First-principles data

Task: estimate the r2SCAN on HSE06 geometries result for the point defect Lu_Hf in HfO2 in Pca21 (charge +1, spin 1, about C1 symmetry, nucleus: Lu with 7 O at 2.13 to 2.39 Å, part of the defect, 2.35 Å from the atom with the most spin) (remark: a lower, rearranged state exists; the electron may be partly the host's own).
Answer: spin density integrated over the atom's Voronoi cell 0.015 electrons

Task: estimate the r2SCAN on HSE06 geometries result for a nearest-neighbor Sc_Hf–H_i pair in ordered Hf0.5Zr0.5O2 in Pc (polar orthorhombic phase, Hf and Zr in alternate (001) planes, charge -1, spin 1/2, about C1 symmetry, nucleus: Sc with 7 O at 2.10 to 2.32 Å and 1 H at 2.36 Å, part of the defect, 3.77 Å from the atom with the most spin) (remark: this charge is never the stable one).
Answer: spin density integrated over the atom's Voronoi cell 0.005 electrons